1T-TiSe2 (P-3m1), at 3 GPa
functional: LDA (VWN)
density of states within about 0.2 eV of the Fermi level: 0.327 states/eV per atom
mean Fermi velocity: 4.612 10⁵ m/s

W₅Ta (Cmmm)
functional: rev-vdW-DF2
density of states within about 0.2 eV of the Fermi level: 0.399 states/eV per atom

CoTiSn (P6₃/mmc), +1.5% biaxial strain parallel to (101̄0)
functional: DFT (PBE)
density of states within about 0.2 eV of the Fermi level: 0.945 states/eV per atom
energy relative to the unstrained cell: 3.485 meV/atom
mean in-plane stress, positive in tension: 2.492 GPa

fcc Cd
functional: PBE+D3(BJ)
density of states within about 0.2 eV of the Fermi level: 0.380 states/eV per atom
shear modulus (Hill average): 5.56 GPa
Young's modulus (Hill average): 16.13 GPa
elastic constant C11: 80.70 GPa
elastic constant C12: 42.70 GPa
elastic constant C44: 1.61 GPa
measured: Cd (P63/mmc): shear modulus = 24.132 GPa (cast), Young's modulus = 49.9 GPa (isotropic)

NiAs-type MnTe
functional: DFT-LDA
density of states within about 0.2 eV of the Fermi level: 0.245 states/eV per atom
mean Fermi velocity: 3.333 10⁵ m/s
largest spin moment on one atom: 4.169 μB
measured: ordered moment = 5 μB (NiAs type, for Mn)

TiTaFe₂ (Fm3̄m)
functional: DFT (PBE)
density of states within about 0.2 eV of the Fermi level: 0.774 states/eV per atom
mean Fermi velocity: 3.523 10⁵ m/s
spin polarisation near the Fermi level: 63.78 %
largest spin moment on one atom: 0.653 μB

Ga₅NSb₄ (P4/mmm)
functional: PBE+D3
remark: doubtful
density of states within about 0.2 eV of the Fermi level: 0.443 states/eV per atom

ZnSnS₂ (R3̄m), with the lattice vectors of ZnGeS₂
functional: WC
remark: doubtful
density of states within about 0.2 eV of the Fermi level: 0.107 states/eV per atom

hcp Fe (P63/mmc)
functional: DFT (PBE)
density of states within about 0.2 eV of the Fermi level: 1.260 states/eV per atom
mean Fermi velocity: 3.600 10⁵ m/s
shear modulus (Hill average): 188.1 GPa
Young's modulus (Hill average): 464.4 GPa
elastic constant C11: 544.9 GPa
elastic constant C12: 173.3 GPa
measured: Fe (Im-3m): Young's modulus = 207 GPa (ingot iron); Fe (α bcc, Im-3m): shear modulus = 82 GPa

VRuSi (F4̄3m), with the lattice vectors of VNiSi
functional: vdW-DF2
density of states within about 0.2 eV of the Fermi level: 1.309 states/eV per atom
mean Fermi velocity: 2.621 10⁵ m/s

SnWSeTe₃ (P3m1)
functional: DFT-LDA
density of states within about 0.2 eV of the Fermi level: 0.348 states/eV per atom

W₂Si₃Ge (Amm2), biaxially strained by +2.4% in the (001) plane, cell otherwise fixed
functional: r2SCAN meta-GGA
density of states within about 0.2 eV of the Fermi level: 0.095 states/eV per atom
energy relative to the unstrained cell: 25.05 meV/atom
mean in-plane stress, positive in tension: 11.54 GPa

RhIrAl2 (Fm-3m)
functional: PW91
density of states within about 0.2 eV of the Fermi level: 0.328 states/eV per atom
mean Fermi velocity: 4.405 10⁵ m/s

Ge₂SiC (P3m1)
functional: DFT-LDA
density of states within about 0.2 eV of the Fermi level: 0.428 states/eV per atom
mean Fermi velocity: 6.014 10⁵ m/s

NaZn₂ (Fd3̄m), at p = 2.5 GPa
functional: revPBE
remark: doubtful
density of states within about 0.2 eV of the Fermi level: 0.302 states/eV per atom

CuGaO2 (R3m), +1.2% biaxial strain in the (10-10) plane
functional: PBE+D3(BJ)
density of states within about 0.2 eV of the Fermi level: 0.343 states/eV per atom
mean Fermi velocity: 1.775 10⁵ m/s